DFT results

* Sb$_{2}$Se (space group I4$_{1}$/amd): PET-OMAD-S (machine-learned potential) elastic stiffness c44 28.75 GPa, VRH Poisson's ratio 0.313, longitudinal acoustic velocity (polycrystalline average) 3.664 km s⁻¹, aggregate shear-wave velocity V$_{S}$ 1.912 km s⁻¹, elastic Debye temperature θ$_{D}$ 210.1 K
* CdHgZnTe$_{3}$ (space group P3m1): Stillinger-Weber (force field) elastic stiffness c44 14.57 GPa, VRH Poisson's ratio 0.329, longitudinal acoustic velocity (polycrystalline average) 3.261 km s⁻¹, aggregate shear-wave velocity V$_{S}$ 1.646 km s⁻¹, elastic Debye temperature θ$_{D}$ 173.3 K
* InCuSc$_{2}$O$_{4}$ (space group P-6m2): DFT-PBE elastic stiffness c44 28.11 GPa, VRH Poisson's ratio 0.308, longitudinal acoustic velocity (polycrystalline average) 6.214 km s⁻¹, aggregate shear-wave velocity V$_{S}$ 3.276 km s⁻¹, elastic Debye temperature θ$_{D}$ 453.8 K
* ordered LaAuGe$_{0.5}$Sn$_{0.5}$ (space group P3m1): PET-MAD-S 1.6 (machine-learned potential) elastic stiffness c44 35.34 GPa, VRH Poisson's ratio 0.301, longitudinal acoustic velocity (polycrystalline average) 3.388 km s⁻¹, aggregate shear-wave velocity V$_{S}$ 1.807 km s⁻¹, elastic Debye temperature θ$_{D}$ 204.5 K
* HfCrCSi (space group R3m): PET-OMat-S (machine-learned potential) elastic stiffness c44 35.31 GPa, VRH Poisson's ratio 0.358, longitudinal acoustic velocity (polycrystalline average) 5.196 km s⁻¹, aggregate shear-wave velocity V$_{S}$ 2.446 km s⁻¹, elastic Debye temperature θ$_{D}$ 346.3 K
* Mg$_{2}$LaSbO$_{6}$ (space group R-3): MACE-MPA-0 (machine-learned potential) elastic stiffness c44 67.81 GPa, VRH Poisson's ratio 0.265, longitudinal acoustic velocity (polycrystalline average) 6.759 km s⁻¹, aggregate shear-wave velocity V$_{S}$ 3.820 km s⁻¹, elastic Debye temperature θ$_{D}$ 534.8 K
* La$_{2}$FeAlO$_{6}$ (space group P4/mmm): PET-OMat-S (machine-learned potential) elastic stiffness c44 115.0 GPa, VRH Poisson's ratio 0.168, longitudinal acoustic velocity (polycrystalline average) 6.385 km s⁻¹, aggregate shear-wave velocity V$_{S}$ 4.032 km s⁻¹, elastic Debye temperature θ$_{D}$ 588.2 K
* TaZrN$_{2}$ (space group P-6): PET-MAD-S 1.6 (machine-learned potential) elastic stiffness c44 162.7 GPa